DFT results

metallic rhodium (Rh) in Fm-3m, decohesion at a (111) layer of molybdenum atoms substituting for rhodium, Mo coverage 4.0 atoms nm⁻² or 1 per 4 primitive 1×1 cells, no net cell charge, cleavage through a 2.19 Å interlayer gap by RPBE on rescaled r²SCAN geometries (remark: the same calculation in r2SCAN missed its lab check; may be of another magnetic state) => segregation energy per Mo atom from the bulk to the relaxed fracture surface (negative for an embrittler) 0.48 eV, change in relaxed work of separation ΔW_sep/W_sep,0 relative to the pure crystal 8.2 %